DFT results

According to ωB97X, Ag2SiS3 (P21/c) (+1% uniaxial strain along [010]) has a calculated smallest direct gap of 7.482 eV.
According to HSE, Ge2N2O (Cmc21) (+1.12% shear strain between [100] and [010]) has a calculated smallest direct gap of 4.605 eV, an energy relative to the unstrained cell of 0.276 meV/atom and a shear stress of 0.563 GPa.
At the GW (G0W0@PBE) level, O₈Sb₂Sr₃ (R3̄m, rhombohedral) shows a calculated smallest direct gap of 4.848 eV.
According to HSE, Al₅As₄GaSb₂ (P3m1, trigonal) (+5.4% shear, axes [0001] and [11̄00]) has a calculated smallest direct gap of 0.562 eV, an energy relative to the unstrained cell of 7.183 meV/atom and a shear stress of 1.699 GPa.